DFT results

tetragonal Re2AuCuO8 [I-4, #82]; mBJ (remark: doubtful); hole mass (harmonic mean over directions): 3.923 m_e
monoclinic Mo4Se3S5 [Cm, #8], ε_biax = -2.4% in the (100) plane; PBE+D3(BJ); hole mass (harmonic mean over directions): 0.984 m_e; energy relative to the unstrained cell: 18.14 meV/atom; mean in-plane stress, positive in tension: -6.725 GPa
tetragonal SnPbRb2Cl6 [P4/mmm, #123]; revPBE+D3(BJ); hole mass (harmonic mean over directions): 0.138 m_e
rutile TiO2, ε_biax = +1.5% in the (001) plane; r²SCAN; hole mass (harmonic mean over directions): 4.303 m_e; energy relative to the unstrained cell: 5.402 meV/atom; mean in-plane stress, positive in tension: 5.401 GPa [expt.: unstrained TiO2 (anatase, I41/amd): hole mass 0.8 m_e (298 K)]